Calculated properties

alpha-Al2O3, Fe on the Al site, q = -2, S = 3/2, approximately C3 symmetry | HSE06 | net spin on all the Al atoms 0.01 electrons | net spin on all the Fe atoms 2.81 electrons | net spin on all the O atoms 0.18 electrons